Calculated properties

optB88-vdW predicts that Li₂W₂O₇ (lithium ditungstate) (P1̄, #2) (-1% isotropic strain within the (001) plane) has a conduction-band effective mass of 3.40 mₑ. GFN1-xTB (tight binding) gives a sheet of WS2 (-1% biaxial strain in its plane) a conduction-band effective mass of 0.42 mₑ. GFN1-xTB (tight binding) gives Mo₄SSe₇ (Cm, #8) (+0.8% isotropic strain within the (100) plane) (remark: doubtful: it relaxed to a cell whose proportions differ from the given one's by over 8%) a conduction-band effective mass of 0.98 mₑ. PBEsol predicts that CsCdBr3 (Pm-3m) (on the lattice of CsPbBr3) (remark: doubtful: the gap is so narrow that the bands may be inverted) has a conduction-band effective mass of 0.11 mₑ. PBE gives Pb2TiSnO6 (P4mm) a conduction-band effective mass of 0.78 mₑ. PBEsol predicts that pyrite-type PtP2 (Pa-3) (+3% biaxial strain in the (001) plane, other dimensions held) has a conduction-band effective mass of 0.20 mₑ. mBJ predicts that MgPbSe₂ (Cm, #8) has a conduction-band effective mass of 0.18 mₑ. PBE+D3(BJ) gives GaIn₃S₄ (P3m1, #156) a conduction-band effective mass of 0.16 mₑ. r²SCAN+SOC predicts that SnO₂ (tin(IV) oxide) (P4₂/nmc, #137) has a conduction-band effective mass of 0.18 mₑ. Measurements on SnO2 (P42/mnm) find an electron mass of 0.3 m_e (density-of-states). PBE gives Ta₂O₅ (ditantalum pentoxide) (Cmmm, #65) (uniaxially strained by +1.5% along [100]) (remark: doubtful) a conduction-band effective mass of 0.41 mₑ. PBEsol gives a nanosheet of BiCl₄Li a conduction-band effective mass of 0.50 mₑ. LDA predicts that CsHgSe₃Y (Cmcm, #63) has a conduction-band effective mass of 0.20 mₑ. PBEsol gives open-framework elemental silicon (Si24) (Cmcm, #63) (-3% isotropic strain within the (100) plane) (remark: doubtful: the gap is so narrow that the bands may be inverted) a conduction-band effective mass of 0.31 mₑ. Measurements on unstrained Si (phase not stated) find an electron mass of 0.19 m_e (lowest value of the anisotropic mass). LDA predicts that ZrTiO₄ (zirconium titanate) (Cm, #8) (+3% (001) biaxial strain, out-of-plane dimension fixed) has a conduction-band effective mass of 0.68 mₑ. PBE predicts that a sheet of GeBi2Te4 (-1% uniaxial strain along a shortest lattice vector) has a conduction-band effective mass of 0.09 mₑ. PBEsol predicts that O₄SiSn (P2, #3) has a conduction-band effective mass of 0.46 mₑ. TPSS predicts that a nanosheet of Mo₂S₆W (+1.2% equibiaxial in-plane strain) has a conduction-band effective mass of 0.38 mₑ. PBEsol predicts that Al₃Ga₂N₇Sc₂ (Cm, #8) (remark: doubtful) has a conduction-band effective mass of 0.55 mₑ. PBEsol predicts that Al₂In₃N₆Sc (Cm, #8) has a conduction-band effective mass of 0.20 mₑ. LAK predicts that PbAl2TiO6 (I-42m) (remark: doubtful) has a conduction-band effective mass of 1.63 mₑ. PBE gives HgO₆Sn₂Zn (R3, #146) (+2.4% isotropic strain within the (0001) plane) a conduction-band effective mass of 0.10 mₑ. LDA predicts that beta-trisilicon tetranitride (+2% isotropic strain within the (112̄0) plane) has a conduction-band effective mass of 0.49 mₑ. Measurements on Si3N4 (amorphous) find an electron mass of 0.5 m_e (film, approximate value). PBE gives Ba2ZrTiO6 (P4/mmm) (+1% biaxial strain in the (001) plane) a conduction-band effective mass of 0.66 mₑ. PBEsol gives Ge₃N₈Si₃ (Pm, #6) (+2.25% (001) biaxial strain, out-of-plane dimension fixed) a conduction-band effective mass of 0.35 mₑ.